First-principles data

Crystal, System, Theory, Remark, Initial-state O 1s core-level shift (CLS) from the mean O binding energy in the defect-free film [eV], Initial-state oxygen 1s core-electron binding energy minus that of the same atom without the defect [eV]
amorphous InGaZnO4, "O atom (bonded to 1 In, 1 Ga and 1 Zn; 3.93 Å from the defect) at an O vacancy holding one H (charge +1; as H on metal; the missing O was bonded to 3 In and 1 Zn; nearest metals Zn at 1.8 Å, In at 2.1 Å, In at 2.4 Å, In at 2.5 Å and Ga at 3.6 Å)", r2SCAN meta-GGA, "not checked against measurements; a learned potential made the glass; without the cell's charged background, about 0.2 eV higher per unit of positive charge; with the core hole its sign may differ", 0.00, 0.00